DFT results

With PBEsol, we obtain for RuIrSi4 (P4/mmm) (on the lattice of RuCoSi4) an average DOS within approximately ±0.2 eV of the Fermi level of 0.557 states/eV per atom.
With PET-OMat-S (machine-learned potential), we obtain for AgCrSSe (R3m) (+1.5% axial strain in the [0001] direction) a V/N of 20.1 Å3/atom.
Calculations on Sr₂ZrTiO₆ (P4/mbm) with MACE-MPA-0 (machine-learned potential) yield an ω_max(Γ) of the simulation cell of 794.7 1/cm and a ΔE relative to the I4/m configuration of -0.474 meV/atom.
With PET-MAD-S 1.6+D3(BJ) (machine-learned potential), we obtain for Sb₂Se₂Te (R3m) (+3% (0001) biaxial strain) a lowest ω_opt(Γ) (< 0 if imaginary) of 45.12 1/cm.
With AM05, we obtain for MgCu₃ (Cmmm) (at the lattice parameters of MgAg₃) an average DOS within approximately ±0.2 eV of the Fermi level of 0.346 states/eV per atom and an average Fermi velocity of 9.174 10⁵ m/s.
With LDA, we obtain for LiAgCl₂ (R3̄m) a lowest ω_opt(Γ) (< 0 if imaginary) of 99.23 1/cm.
With PBE, we obtain for Nb₃Te₅Se (Cm) a calculated density of 7.272 g/cm^3, an average distance from each atom to its closest neighbor of 2.721 Å, a cell length a of 19.80 Å, a lattice parameter b of 3.621 Å, a length of lattice vector c of 6.345 Å and a lattice angle β of the conventional cell of 91.74 °.
Calculations on Sn₃SiO₈ (R3̄) with vdW-DF2 (remark: doubtful: it includes the strain energy of another functional's geometry) yield a formation energy per atom of -1.57 eV atom⁻¹.